According to rev-vdW-DF2, the band of the rock of CH3 bonded to Si (the highest in wavenumber of 3 such; 3 modes per cell) at the reacting site before the step O-SiMe3* + BCl3 → O-BCl2* + SiMe3Cl (earlier: SiMe3(NMe2) binds at O-H and loses NMe2 as HNMe2) on Q³ α-cristobalite SiO2(101) surface (4.9 SiOH nm⁻²) (1.6 nm² cell) (remark: not checked against measurements) has an IR intensity per cell with the field normal to the surface of 17 km/mol.